Simulation summary

Q: What does r²SCAN on r²SCAN+rVV10 geometries give for a surface Ga atom (bonded to 4 O, and to N of the adsorbate; 2.3 Å below the adsorbate-free surface's top heavy atom) beside intact adsorbed NH3 on a-InGaZnO4 (6.9 OH/nm²) (adsorbate coverage of 0.86 per nm²) (remark: one small patch, and a learned potential made the glass; the surface is metastable, as it has a lower form)?
A: The ground-state partial charge on Ga from Bader analysis is 1.92 e and the Bader charge on Ga in the core-hole state, including the charge of the hole is 2.30 e.

Q: What does DFT (r2SCAN) give for Se_N in wurtzite GaN (space group P6_3mc) (charge state +1)?
A: The mean Bader charge per atom for 4 Ga atoms lying 2.3 Å from the defect center is 1.52 e, the mean Bader charge per atom for 3 N atoms lying 3.2 Å from the defect center is -1.61 e, the Bader atomic charge at a single Ga site (distance to defect centre: 3.3 Å) is 1.63 e and the mean Bader charge per atom for 9 N atoms lying 3.3 Å from the defect center is -1.60 e.